{"compound": "La2Ir4AsP3", "space_group": "P-4m2", "system": "Sn_As, 1 in 4", "method": "r²SCAN", "lattice constant a [Å]": 4.222, "lattice constant c [Å]": 9.854, "mean distance from the doped site to its 4 nearest neighbours [Å]": 2.530, "change in volume per atom [%]": 0.994}